Crystal, Space group, Method, Result
garnet-type Ca3In2Ge3O12, -, r2SCAN meta-GGA, density 5.04 g/cm³; energy above competing phases -52 meV/atom; cohesive energy 5.25 eV/atom
Yb3B5O12, Pmna, HSE06 hybrid DFT, theoretical band gap 4.40 eV
Sr2BeSi2O7, P-421m, r2SCAN meta-GGA, volume 12.5 Å³/atom
MgSn2O5 (magnesium tin oxide), Cmcm, "the study of doping limits (r2SCAN, against HSE06's band edges)", n-type doping limit below the conduction-band bottom -0.589 eV; p-type doping limit above the valence-band top 1.73 eV